compound & case & method & remark & ΔE‡ relative to the separated reactants [eV] \\
\hline
dried a-SiO$_{2}$ with strained, exposed Si sites and 1.4 free OH/nm² & reaction [C4H9S]* + Ru(tmm)(CO)3 → [C4H9S]Ru(tmm)(CO)2* + CO (Ru(tmm)(CO)3 = tricarbonyl(trimethylenemethane)ruthenium) at a full inhibitor layer of butanethiol (bound by BuSH → C4H9S* + H*; 0.7 per nm²), 1.45 nm² surface unit cell & rev-vdW-DF2//r2SCAN+rVV10 & not checked against measurements; an unconfirmed saddle; one patch of a glass that a learned potential made; the slab has a lower form & 1.20 \\